Task: estimate the r2SCAN with HSE06 band edges result for a carbon interstitial in ferroelectric lithium metatantalate [R3c] (remark: a lower state may be missing).
Answer: highest stable charge 4 e and lowest stable charge -2 e

Q: What does HSE give for interstitial K in rutile SnO2 [P42/mnm] (remark: a lower state may be missing; this method missed its lab check)?
A: The highest stable charge is 1 e and the lowest stable charge is 0.00 e.

Task: estimate the HSE result for thallium at a substitutional site in elemental silicon (remark: a further charge may be stable; not checked against measurements).
Answer: highest stable charge 0.00 e and lowest stable charge -1 e

Q: What does HSE give for substitutional fluorine on the oxygen site in IGZO [R3m] (on the 3a site with 1 Ga + 3 Zn neighbours at a mean 1.98 Å) (remark: a further charge may be stable; this method missed its lab check)?
A: The highest stable charge is 1 e and the lowest stable charge is 0.00 e.

Q: What does dielectric-dependent range-separated hybrid r2SCAN give for free-standing 1T-ZrSe2 monolayer with Nb at the Zr site?
A: The highest stable charge is 1 e and the lowest stable charge is -2 e.

Q: What does HSE give for a sodium interstitial in gallium(III) nitride (remark: a lower state may be missing; this method missed its lab check)?
A: The highest stable charge is 1 e and the lowest stable charge is 0.00 e.

Task: estimate the r2SCAN+rVV10 with HSE06 band edges result for substitutional hydrogen on the sulfur site in 3R-molybdenum(IV) sulfide (on the 3a site with 3 Mo neighbours at a mean 2.40 Å) (remark: this method missed its lab check).
Answer: highest stable charge 1 e and lowest stable charge -1 e

Task: estimate the HSE result for substitutional iodine on the phosphorus site in indium(III) phosphide.
Answer: highest stable charge 2 e and lowest stable charge 0.00 e

Q: What does r2SCAN with HSE06 band edges give for substitutional cobalt on the carbon site in 4H-carborundum (on the 2a site with 4 Si neighbours at a mean 1.89 Å) (remark: this method missed its lab check)?
A: The highest stable charge is 2 e and the lowest stable charge is -1 e.

Q: What does r2SCAN with HSE06 band edges give for substitutional germanium on the zirconium site in zirconium oxide [P42/nmc] (remark: a further charge may be stable)?
A: The highest stable charge is 0.00 e and the lowest stable charge is -2 e.

Task: estimate the DD-RSH-CAM result for substitutional germanium on the sulfur site in wurtzite cadmium(II) sulfide [P63mc] (remark: a further charge may be stable).
Answer: highest stable charge 4 e

Task: estimate the r2SCAN with HSE06 band edges result for substitutional tungsten on the lead site in lead zirconate titanate 50/50 [R3m] (on the 3a site with 9 O neighbours at a mean 2.77 Å) (remark: a further charge may be stable).
Answer: highest stable charge 4 e